Computed values

[PET-MAD-S 1.6 (machine-learned potential)] Ta2GaC (R-3m) (remark: without LO-TO splitting): highest optical phonon frequency at Γ = 621 1/cm
[MACE-MPA-0 (machine-learned potential)] rhombohedral Ba1 Ca3 Cu2 Rh6 (R3m) (remark: without LO-TO splitting): highest optical phonon frequency at Γ = 216 1/cm
[DFT-PBEsol] V2GaGe (P63/mmc) (remark: without LO-TO splitting): highest optical phonon frequency at Γ = 348 1/cm
[rVV10] monoclinic Br8 C5 F4 N2 O1 (C2/c) (remark: without LO-TO splitting): highest optical phonon frequency at Γ = 1037 1/cm
[DFT-r2SCAN] tetragonal Bi2 Cl1 Gd1 O4 (P4/mmm), -3% (001) biaxial strain (remark: without LO-TO splitting): highest optical phonon frequency at Γ = 569 1/cm
[DFT-PBEsol] trigonal Cd1 Te3 Zn2 (P3m1) (remark: without LO-TO splitting): highest optical phonon frequency at Γ = 186 1/cm
[MACE-MPA-0 (machine-learned potential)] rhombohedral Au2 Ga1 Pd1 Sc4 (R-3m) (remark: without LO-TO splitting): highest optical phonon frequency at Γ = 187 1/cm
[PET-OMat-S (machine-learned potential)] trigonal Cd2 Cu2 Mg3 P4 (P-3m1) (remark: without LO-TO splitting): highest optical phonon frequency at Γ = 267 1/cm
[DFT-r2SCAN] Au2CdSiSe2Te2 (Fmm2) (remark: without LO-TO splitting): highest optical phonon frequency at Γ = 356 1/cm
[MACE-MPA-0+D3(BJ) (machine-learned potential)] monoclinic Ba1 O7 Ti2 Zr1 (C2) (remark: without LO-TO splitting): highest optical phonon frequency at Γ = 831 1/cm
[DFT-PBEsol] hexagonal Cs1 P1 Zn1 (P-6m2) (remark: without LO-TO splitting): highest optical phonon frequency at Γ = 314 1/cm
[DFT-PBEsol] orthorhombic Al1 Ga3 N1 P3 (Amm2) (remark: without LO-TO splitting): highest optical phonon frequency at Γ = 459 1/cm